First-principles data

Compound & Space group & Case & Theory & Remark & Result \\
\hline
tetragonal BiY$_2$O$_2$ & I4/mmm & N$_{\mathrm{O}}$, -0.75% biaxial strain in the (001) plane (indexed on the ordered cell), 1 in 10 & GGA-PBE & - & density of states within about 0.4 eV of the Fermi level 0.136 states/eV per atom \\
CsFe2SiAs & I4mm & Ba substituting for Cs, 1 in 5 & GGA-PBEsol & - & density of states within about 0.4 eV of the Fermi level 0.837 states/eV per atom; spin polarisation near the Fermi level -60.75 %; net spin moment of the cell 11.09 μB; largest spin moment on one atom 1.413 μB \\
SnNbS$_4$ & - & Al$_{\mathrm{Sn}}$ in a sheet, x_Al = 16.7% & GGA-PBEsol & doubtful & density of states within about 0.4 eV of the Fermi level 0.290 states/eV per atom \\
orthorhombic ordered Ga$_{0.25}$Al$_{0.75}$ & Cmmm & Ge$_{\mathrm{Al}}$ (next to 8 Al and 4 Ga), site fraction 1/24 & optB88-vdW & - & density of states within about 0.4 eV of the Fermi level 0.392 states/eV per atom \\